A neutral phosphorus monovacancy (VP) in InPt4P [P4/mmm, no. 123] (supercell of 24 atoms) was studied in DFT-r2SCAN, where its mean density of states in a window of roughly ±0.4 eV centred on EF equals 0.400 states/eV per atom.
Within r2SCAN+rVV10, zirconium at the gold position (ZrAu) in Au2Ti [I4/mmm, no. 139] (site fraction 1/18) is found to have a mean density of states in a window of roughly ±0.4 eV centred on EF of 0.581 states/eV per atom, a spin polarization ratio near the Fermi energy of 21.05 %, a net spin magnetisation per cell of 7.886 Bohr magnetons and a maximum site-projected spin moment of 0.970 Bohr magnetons.
A neutral Si vacancy (site 5 of 7) in Si7C4Ge3 [P1] (28-atom cell, from the pure elements) was studied in MS0 (remark: doubtful: it includes the strain energy of another functional's geometry), where its formation energy E_f equals 1.46 eV.
Iron at the copper position (FeCu) (next to 8 Al, 4 Cu and 2 Ni) in Al6Cu3Ni2Pt [Fmm2, no. 42] (site fraction 1/6) was studied in DFT-PBEsol, where its mean density of states in a window of roughly ±0.4 eV centred on EF equals 0.356 states/eV per atom, its spin polarization ratio near the Fermi energy equals -8.43 %, its net spin magnetisation per cell equals 0.787 Bohr magnetons and its maximum site-projected spin moment equals 0.804 Bohr magnetons.